LDA gives NbFe₄Co (F-43m) a DOS near EF (about ±0.2 eV) of 1.240 states/eV per atom, a spin polarization near the Fermi level of -36.21 % and a maximum local spin moment of 1.493 Bohr magnetons.
LDA gives Co3BSn (Pm-3m) (+2.25% shear strain between [001] and [110]) a DOS near EF (about ±0.2 eV) of 0.637 states/eV per atom, a strain energy per atom of 1.262 meV per atom and a shearing stress of 1.629 GPa.
HSE12s+SOC gives ordered CoGa₀.₈Al₀.₂ (P4/mmm) ([110] axis strained uniaxially by -1.5%) (remark: doubtful: the cells may be in different spin or electronic states, so their differences needn't come from the stated change) a DOS near EF (about ±0.2 eV) of 0.240 states/eV per atom.
r²SCAN predicts that ZrTi₂MoN₄ (R3m) (biaxial ε∥ = -1.5%, (0001) plane) (remark: doubtful: the average over energy may be far from the value at the Fermi level itself, and can even change the other way) has a DOS near EF (about ±0.2 eV) of 0.431 states/eV per atom.
r2SCAN+D3(BJ) predicts that V₂CAs₂ (R-3m) (remark: doubtful: the average over energy may be far from the value at the Fermi level itself, and can even change the other way) has a DOS near EF (about ±0.2 eV) of 0.639 states/eV per atom.
PBEsol+D3(BJ) gives Au₄Ag₂Cd₃ (C2/m) (biaxial ε∥ = -1.6%, (010) plane) a DOS near EF (about ±0.2 eV) of 0.306 states/eV per atom.
mBEEF gives WC-type molybdenum monocarbide (biaxial ε∥ = -0.75%, (0001) plane) a DOS near EF (about ±0.2 eV) of 0.195 states/eV per atom, an average electron speed at the Fermi level of 5.909 10⁵ m/s, a strain energy per atom of 3.009 meV per atom and a direction-averaged in-plane stress σip (positive for tension) of -6.258 GPa.
PBEsol+SOC predicts that Ti₂In₃ (P4/m) has a DOS near EF (about ±0.2 eV) of 0.669 states/eV per atom.
GGA-PBEsol gives Mn4AlC2As (P-6m2) (no spin) a DOS near EF (about ±0.2 eV) of 1.087 states/eV per atom and an E − EFM (FM-initialized reference) of 99.90 meV per Mn atom.
r²SCAN predicts that MgV₃N (Pm-3m) has a DOS near EF (about ±0.2 eV) of 0.773 states/eV per atom, a spin polarization near the Fermi level of 4.66 %, a polycrystalline shear modulus in the Voigt-Reuss-Hill approximation of 47.61 GPa, a Young's modulus E in the Hill approximation of 132.3 GPa, a C11 of 221.9 GPa and a C12 of 188.2 GPa.
r2SCAN+D3(BJ) gives Bi2Sb2O3 (R-3m) a DOS near EF (about ±0.2 eV) of 0.127 states/eV per atom.
revTPSS predicts that cobalt distannide (I4/mcm) has a DOS near EF (about ±0.2 eV) of 0.485 states/eV per atom.
LDA gives Pd₃Sn (Fm-3m) a DOS near EF (about ±0.2 eV) of 0.410 states/eV per atom and an average electron speed at the Fermi level of 8.456 10⁵ m/s.
LAK gives AlIrLi2 (I4/mmm) (on the lattice of MgIrLi2) (remark: doubtful) a DOS near EF (about ±0.2 eV) of 0.371 states/eV per atom and an average electron speed at the Fermi level of 6.921 10⁵ m/s.
optB88-vdW+SOC predicts that ZnIr2Ge (Fm-3m) has a DOS near EF (about ±0.2 eV) of 0.386 states/eV per atom.
LDA gives AlB2-type HfB2 (P6/mmm) (+3% uniaxial strain along [1-100]) a DOS near EF (about ±0.2 eV) of 0.109 states/eV per atom.